Simulation summary

crystal	case	theory	remark	bond length O-H [Å]	bond length O-O [Å]	hydrogen-bond length from H to its acceptor (accepted from O) [Å]	hydrogen-bond length from H to its acceptor (donated to O) [Å]	height above the adsorbate-free surface's top heavy atom [Å]
α-cristobalite SiO2(101) with 4.9 single silanols per nm²	O atom (in C4H12NO3Si; bonded to H and O; accepting an H bond from O, donating an H bond to O) of the adsorbed product of the step O-SiH2(NHtBu)* + O3 → O-SiH(NHtBu)(OOOH)* (earlier: SiH2(NHtBu)2 binds at O-H and loses NHtBu as tBuNH2), coverage 0.61 per nm²	r²SCAN+rVV10	the product may have lower forms	1.00	1.42	1.71	1.64	1.6